crystal; system; theory; remark; molecular adsorption energy (negative if bound) [eV]
bare TiN(100); "H2 adsorbed on a full inhibitor layer of butyltrihydroxysilane (bound by Si(nBu)(OH)3 → SiC4H11O3* + ½ H2; 5.6 per nm²), 1.78 nm² cell"; optB88-vdW//r2SCAN+rVV10; r2SCAN+rVV10 missed its lab check on layers' densities and losses; -0.07
amorphous HfO₂ surface with an OH density of 6.7 nm⁻²; "H2O adsorbed on a full inhibitor layer of butyl(dimethylamino)dimethylsilane (bound by SiMe2(nBu)(NMe2) + H* → SiC6H15* + C2H7N; 2.5 per nm²), surface cell area 1.19 nm²"; ωB97M-V//r2SCAN+rVV10; "r2SCAN+rVV10 missed its lab check on layers' densities and losses; one patch of a glass that a learned potential made"; -1.05